Calculations on a 2D form of PdPtSe2S2 (uniaxial strain of +2.25% parallel to the shortest primitive vector) with optB88-vdW yield a lowest optical phonon at the zone centre (negative if imaginary) of 88.28 cm⁻¹.
Calculations on MoSeTe [P-3m1] (+2% biaxial strain in the (0001) plane) with PET-OMAD-S+D3(BJ) (machine-learned potential) yield a lowest optical phonon at the zone centre (negative if imaginary) of 34.77 cm⁻¹.
Calculations on wurtzite cadmium telluride with DFT (r2SCAN) yield a lowest optical phonon at the zone centre (negative if imaginary) of 28.47 cm⁻¹.
With DFT-PBEsol, we obtain for VCoSi [F-43m, no. 216] a lowest optical phonon at the zone centre (negative if imaginary) of 308.7 cm⁻¹ and a birefringence (extraordinary less ordinary index) of 0.000.
Calculations on L10 NiPt [P4/mmm, no. 123] with BLYP yield a lowest optical phonon at the zone centre (negative if imaginary) of 158.8 cm⁻¹.
Calculations on P2S5 (phosphorus pentasulfide) [Fdd2, no. 43] with MACE-MPA-0 (machine-learned potential) (remark: doubtful: it relaxed to a cell whose proportions differ from the given one's by over 8%) yield a lowest optical phonon at the zone centre (negative if imaginary) of -35.73 cm⁻¹.
Calculations on wurtzite AlAs [P63mc] with DFT-PBEsol yield a lowest optical phonon at the zone centre (negative if imaginary) of 67.02 cm⁻¹.
With DFT-PBEsol, we obtain for WSiC2 [P6_3mc, no. 186] a lowest optical phonon at the zone centre (negative if imaginary) of 57.50 cm⁻¹.
With DFT (r2SCAN), we obtain for spinel cadmium chromium sulfide [Fd-3m, no. 227] ((001)-plane biaxial strain: -1%) a lowest optical phonon at the zone centre (negative if imaginary) of 95.69 cm⁻¹.
With DFT-PBE, we obtain for PtAs2 (platinum diarsenide) [C2/c, no. 15] a lowest optical phonon at the zone centre (negative if imaginary) of 60.31 cm⁻¹.
Calculations on cubic K2SnBr6 [Fm-3m] (-1.5% biaxial strain in the (110) plane) with PET-MAD-S 1.6 (machine-learned potential) yield a lowest optical phonon at the zone centre (negative if imaginary) of -32.87 cm⁻¹.
With DFT-PBE, we obtain for a sheet of Ge2NCl a lowest optical phonon at the zone centre (negative if imaginary) of 49.87 cm⁻¹.
With DFT-PBE, we obtain for a 2D form of ordered In0.5Ga0.5Se (-1.6% in-plane uniaxial strain perpendicular to the shortest lattice vector) a lowest optical phonon at the zone centre (negative if imaginary) of 44.19 cm⁻¹.
Calculations on diamond (carbon) ((111)-plane biaxial strain: -0.5%) with AIREBO (force field) yield a lowest optical phonon at the zone centre (negative if imaginary) of 1654 cm⁻¹.
With SevenNet-0 (machine-learned potential), we obtain for MgHfTiO5 [Amm2, no. 38] a lowest optical phonon at the zone centre (negative if imaginary) of 72.91 cm⁻¹.
Calculations on Mg2CuO3 [Immm, no. 71] with MACE-MPA-0 (machine-learned potential) yield a lowest optical phonon at the zone centre (negative if imaginary) of 156.0 cm⁻¹.
With DFT-PBE, we obtain for tetragonal barium peroxide ([001]–[100] shear strain: +3.6%) a lowest optical phonon at the zone centre (negative if imaginary) of 132.3 cm⁻¹, a mean electronic relative permittivity of 3.535 and a long-wavelength refractive index (mean over directions) of 1.880. When unstrained BaO2 (I4/mmm) is measured, the refractive index is 1.775 (at 589 nm, middle principal value).
With PBEsol+D3(BJ), we obtain for ordered In0.5Ga0.5As [P3m1, no. 156] a lowest optical phonon at the zone centre (negative if imaginary) of 39.28 cm⁻¹.
Calculations on RuNb3O8 [Immm, no. 71] with MACE-MPA-0 (machine-learned potential) yield a lowest optical phonon at the zone centre (negative if imaginary) of 77.49 cm⁻¹.
Calculations on AgSbZr2O6 [P4/mmm, no. 123] with SevenNet-0 (machine-learned potential) yield a lowest optical phonon at the zone centre (negative if imaginary) of -266.4 cm⁻¹.
Calculations on CdHgSTe [P3m1, no. 156] ((0001)-plane biaxial strain: +0.8%) with DFT-PBE yield a lowest optical phonon at the zone centre (negative if imaginary) of 22.26 cm⁻¹.
Calculations on cubic strontium titanate [Pm-3m, no. 221] (under 6 GPa pressure) with DFT-PBEsol (remark: doubtful) yield a lowest optical phonon at the zone centre (negative if imaginary) of 80.96 cm⁻¹.
Calculations on CaMnF2I2 [R-3m, no. 166] with PET-OMat-S (machine-learned potential) yield a lowest optical phonon at the zone centre (negative if imaginary) of -91.94 cm⁻¹.
Calculations on MgTaNbO6 [P-42_1m, no. 113] (uniaxial strain ∥ [001]: -2.4%) with DFT-PBEsol yield a lowest optical phonon at the zone centre (negative if imaginary) of -44.53 cm⁻¹, a mean electronic relative permittivity of 5.497, a long-wavelength refractive index (mean over directions) of 2.345 and a birefringence (extraordinary less ordinary index) of 0.092.
Calculations on TiO2-II [Pbcn] (-1.5% uniaxial strain along [001]) with DFT-PBEsol yield a lowest optical phonon at the zone centre (negative if imaginary) of 148.4 cm⁻¹.
Calculations on TiCo [Pm-3m, no. 221] ((001)-plane biaxial strain: -4.5%) with DFT-PBEsol (remark: doubtful) yield a lowest optical phonon at the zone centre (negative if imaginary) of 225.3 cm⁻¹.
With GFN1-xTB (tight binding), we obtain for Ga3P2As [P3m1, no. 156] (uniaxial strain ∥ [0001]: +0.75%) a lowest optical phonon at the zone centre (negative if imaginary) of 54.65 cm⁻¹.
With SevenNet-0 (machine-learned potential), we obtain for CuScW2O8 [P2, no. 3] a lowest optical phonon at the zone centre (negative if imaginary) of 73.47 cm⁻¹.
Calculations on In2GaPSb2 [Imm2, no. 44] ([100]–[001] shear strain: +1.8%) with PET-OMat-S (machine-learned potential) yield a lowest optical phonon at the zone centre (negative if imaginary) of 42.54 cm⁻¹.
Calculations on CdHg2S3 [P3m1, no. 156] with DFT-PBEsol yield a lowest optical phonon at the zone centre (negative if imaginary) of 24.11 cm⁻¹.
Calculations on SnSi13 [R3, no. 146] with GFN1-xTB (tight binding) yield a lowest optical phonon at the zone centre (negative if imaginary) of 91.14 cm⁻¹.
Calculations on HfGe2SiO8 [Pmmm, no. 47] with SevenNet-0 (machine-learned potential) yield a lowest optical phonon at the zone centre (negative if imaginary) of 88.16 cm⁻¹.